gaseous TiH2, name: titanium dihydride by G0W0@ωB97X-D3(BJ)//ωB97X-D3(BJ) (remark: not checked against measurements) => electron binding energy of occupied level 1, numbered downward from the highest with degenerate levels taken together 7.7 eV, electron binding energy of occupied level 2, numbered downward from the highest with degenerate levels taken together 8.7 eV, electron binding energy of occupied level 3, numbered downward from the highest with degenerate levels taken together 9.6 eV, electron binding energy of occupied level 4, numbered downward from the highest with degenerate levels taken together 9.6 eV, electron binding energy of occupied level 5, numbered downward from the highest with degenerate levels taken together 10.6 eV, electron binding energy of occupied level 6, numbered downward from the highest with degenerate levels taken together 10.8 eV
NbAl3 [I4/mmm], D022 structure, in tension along [100], other stresses relaxed by r2SCAN => energy relative to the unstrained structure at 1% tensile strain 1.1 meV/atom, energy relative to the unstrained structure at 2.5% tensile strain 6.8 meV/atom, energy relative to the unstrained structure at 5% tensile strain 26.5 meV/atom, energy relative to the unstrained structure at 7.5% tensile strain 57.8 meV/atom, energy relative to the unstrained structure at 10% tensile strain 99.4 meV/atom, energy relative to the unstrained structure at 12.5% tensile strain 149.3 meV/atom